{"formula": "W diffusion along the Σ5 (210)[001] symmetric tilt grain boundary in fcc Rh", "xc": "DFT (r2SCAN)", "remark": "this method missed its lab check", "W_Rh–V_Rh pair migration barrier along [001] [eV]": 1.41, "W_Rh–V_Rh pair migration barrier along [1-20] [eV]": 1.66, "migration energy of the W interstitial or interstitialcy along [001] [eV]": 1.04, "migration energy of the W interstitial or interstitialcy along [1-20] [eV]": 1.47}